{"formula": "KTl2SeF", "sg": "P21/m, monoclinic", "xc": "r2SCAN+rVV10", "m*_e (∥ layers) [m₀]": 0.37, "electron DOS mass m_de [m₀]": 0.82, "N_c at 300 K [cm⁻³]": 1.9e+19, "energy difference between the first and second conduction bands [eV]": 0.50, "m_h [m₀]": 1.5, "in-plane m_h* [m₀]": 1.2}
{"formula": "Tl2Sr(TeO3)2", "sg": "C2/m", "xc": "r2SCAN+rVV10", "m*_e (∥ layers) [m₀]": 0.40, "electron DOS mass m_de [m₀]": 0.55, "N_c at 300 K [cm⁻³]": 1e+19, "energy difference between the first and second conduction bands [eV]": 1.32, "m_h [m₀]": 1.0, "in-plane m_h* [m₀]": 1.7}
{"formula": "C9H10HoN3O9", "sg": "P-1", "xc": "r2SCAN+rVV10", "m*_e (∥ layers) [m₀]": 15, "electron DOS mass m_de [m₀]": 9.5, "N_c at 300 K [cm⁻³]": 7.4e+20, "energy difference between the first and second conduction bands [eV]": 0.00, "m_h [m₀]": 7.5, "in-plane m_h* [m₀]": 5.0}
{"formula": "In4Se3S", "sg": "Pmn21, orthorhombic", "xc": "r2SCAN+rVV10", "m*_e (∥ layers) [m₀]": 0.50, "electron DOS mass m_de [m₀]": 0.49, "N_c at 300 K [cm⁻³]": 8.7e+18, "energy difference between the first and second conduction bands [eV]": 0.59, "m_h [m₀]": 1.0, "in-plane m_h* [m₀]": 1.2}
{"formula": "LiUBr6", "sg": "C2/c, monoclinic", "xc": "r2SCAN+rVV10", "m*_e (∥ layers) [m₀]": 18, "electron DOS mass m_de [m₀]": 22, "N_c at 300 K [cm⁻³]": 2.5e+21, "separation between the lowest conduction band and the next one of the same spin [eV]": 0.00, "density of states effective mass of holes [m₀]": 29, "effective density of states in the valence band at 300 K [cm⁻³]": 3.9e+21}